LaAs2P [Pm, No. 6], T/K = 600 by r²SCAN (remark: metallic, and in good metals electrons carry most of the heat; the lattice part leaves out scattering by electrons, so may be too high) => a-axis phonon thermal conductivity κ_ph 2.2 W/(m K), b-direction phonon thermal conductivity k_ph 3.5 W/(m K), κ_lat (c axis) 2.4 W/(m K)